At the DFT-PBE level, a neutral vacant O site (next to 2 Sc) in Ba2ScTaO6 (P4/mmm) (30-atom supercell, elemental reference states) shows a formation energy of 5.4 eV.
According to MACE-MPA-0 (machine-learned potential), a neutral vacant Rb site (4-fold site) in Rb2SnO2 (P212121) (40-atom supercell, elemental reference states) has a formation energy of 1.5 eV.